First-principles data

The point defect Nb$_\text{Mo}$ (14-fold site) in Mo$_{3}$Cr (No. 123) (1 in 24) was studied in HSE06, where its density of states within about 0.4 eV of the Fermi energy equals 0.428 states/eV per atom.
A (110)-oriented surface of Tl$_{2}$TeCl$_{2}$Br$_{4}$ (No. 12) (11.9 Å film) was studied in WC, where its electron affinity equals 4.17 eV.
SrMgGa$_{4}$ (No. 187) was studied in HSE06, where its density of states within about 0.2 eV of the Fermi energy equals 0.228 states/eV per atom.
The point defect As$_\text{Te}$ (site 1 of 3) in Ga$_{8}$Te$_{3}$Se$_{4}$S (No. 1) (1 in 6) was studied in SevenNet-l3i5+D3(BJ) (machine-learned potential), where its energy of substitution equals 0.54 eV.
The (010) surface of YAlN2 (Pna21) (10.5 Å film) was studied in LDA (remark: doubtful: it includes the strain energy of another functional's geometry), where its E$_{surf}$ equals 1.67 J m-2.
Within GGA-PBEsol, a (11$\bar{2}$0)-oriented surface of PtNiO$_{2}$ (No. 166) (8.5 Å film) (remark: not the ground state) is found to have a mean nearest-neighbour (NN) spacing of 1.916 Å, an extent of the slab's atomic coordinates along the surface normal of 7.122 Å and a minimum distance between any two atoms of 1.879 Å.
Within optB88-vdW, the neutral point defect Va$_\text{O}$ (site 4 of 5) in Ca$_{2}$VMnO$_{7}$ (No. 8) (33-atom cell) is found to have a net magnetic moment of the simulation cell (spin only) of 8 μB and a largest local spin magnetic moment μ$_{spin}$ of 2.554 μB.
Within MACE-MPA-0 (machine-learned potential), Sr$_{4}$CuNi$_{3}$Ge$_{2}$Si$_{2}$ (No. 42) is found to have an average volume per atom of 23.5 Å^3/atom.
A (010)-oriented surface of TiRu$_{6}$Al$_{5}$ (No. 65) (6.3 Å film) was studied in GGA-PBEsol, where its E$_{surf}$ equals 2.51 J m-2.
The point defect Mo$_\text{Mg}$ in antifluorite Mg$_{2}$Si (1 in 16) was studied in AM05+SOC (remark: doubtful: the moment doesn't fit the electron count, so bands are partly filled on this k-mesh), where its net magnetic moment of the simulation cell (spin only) equals 1.747 μB, its largest local spin magnetic moment μ$_{spin}$ equals 0.861 μB and its highest atom-resolved orbital moment m$_{L}$ in absolute value equals 0.015 μB.
A neutral Sc vacancy in YScAgCu (P4mm) (32-atom cell, from the pure elements) was studied in PET-MAD-S 1.6 (machine-learned potential), where its E$_{form}$ equals 1.16 eV.
The point defect Ni$_\text{Se}$ (site 2 of 3) in ZrSe$_{3}$ (No. 11) (1 in 24) was studied in LDA (remark: doubtful: it includes the strain energy of another functional's geometry), where its energy of substitution equals 0.96 eV.
Within HSE06, the neutral point defect Cu$_\text{Ge}$ in YCu$_{6}$Ge$_{2}$ (No. 123) (36-atom cell, from the pure elements) (remark: doubtful: it includes the strain energy of another functional's geometry) is found to have an E$_{form}$ of 0.75 eV.
Within r²SCAN, a (110)-oriented surface of Y$_{3}$Zn$_{2}$Ga (No. 123) (7.5 Å film) is found to have a workfunction of 3.69 eV.
Within SevenNet-0 (machine-learned potential), Si substituting for Al in Au2Zn2Al (P2/c) (1 in 6) (remark: doubtful) is found to have an energy of substitution of 0.91 eV.
SrNbIr (No. 129) was studied in r2SCAN+D3(BJ), where its average volume per atom equals 24.9 Å^3/atom.
Within r²SCAN, the point defect Mg$_\text{In}$ (site 2 of 4) in In$_{4}$GaAlSb$_{6}$ (No. 25) (1 in 8) (remark: doubtful) is found to have a density of states within about 0.4 eV of the Fermi energy of 0.381 states/eV per atom.
Within r²SCAN, the point defect Al$_\text{W}$ (12-fold site) in A15 W (1 in 32) is found to have a density of states within about 0.4 eV of the Fermi energy of 0.428 states/eV per atom.
Rb2Au2SeTe (Amm2) was studied in LDA (remark: doubtful: it includes the strain energy of another functional's geometry), where its E$_{form}$ equals -0.58 eV atom⁻¹.
Within HSE06, a (100)-oriented surface of TaNb$_{2}$Mo$_{5}$ (No. 139) (9.0 Å film) is found to have a computed band gap of 0.00 eV.
The (0001) surface of MnPt3 (P63/mmc) (4.5 Å film) was studied in HSE06, where its computed band gap equals 0.00 eV.
Within HSE06+D3(BJ), a 2D sheet of InGaSe$_{3}$ (No. 12) (1 layer) is found to have a CBM effective mass of 0.27 mₑ.
Within r²SCAN, a (110)-oriented surface of MgNi$_{2}$H$_{3}$ (No. 64) (9.9 Å film) is found to have an E$_{surf}$ of 1.07 J m-2.
Rb4KF5 (I4/m) was studied in GGA-PBEsol (remark: without LO-TO splitting), where its top zone-centre optical mode equals 204 1/cm.